Calculated properties

At the r²SCAN+rVV10//rev-vdW-DF2 level, the SiCl(ads) layer on TiSi2(131) (C54 phase, Si/Ti-term., a < b < c) (periodic surface cell of 1.11 square nanometres) (remark: not checked against measurements) shows an adlayer formation energy per adsorbate at 3.6 nm⁻², from SiH4(g), HCl(g) and H2(g) of -1.76 eV, an adlayer formation energy per adsorbate at 5.4 nm⁻², from SiH4(g), HCl(g) and H2(g) of -1.61 eV, an adlayer formation energy per adsorbate at 7.2 nm⁻², from SiH4(g), HCl(g) and H2(g) of -1.46 eV, an adlayer formation energy per adsorbate at 9.0 nm⁻², from SiH4(g), HCl(g) and H2(g) of -1.34 eV and an adlayer formation energy per adsorbate at 10.0 nm⁻², from SiH4(g), HCl(g) and H2(g) of -1.19 eV.
At the r²SCAN level, a Zn atom (with a share of the trapped electrons; neighbours O at 2.01, 2.01 and 2.01 Å; nearest metal In at 2.57 Å; 4.3 Å from the defect) at interstitial H (charge -1; as a hydroxyl; nearest metals Ga at 2.4 Å, In at 2.4 Å, Zn at 2.4 Å, In at 2.7 Å and Ga at 3.4 Å) in amorphous InGaZnO4 cooled from the melt at 3 K/ps (remark: a learned potential made the glass; metals trap two of the electrons, and in HSE06 such forms are almost never as stable as charge +1; includes a lasting rearrangement of the glass) shows a ns(defect) − ns(no defect) within the same atom's sphere of 0.06.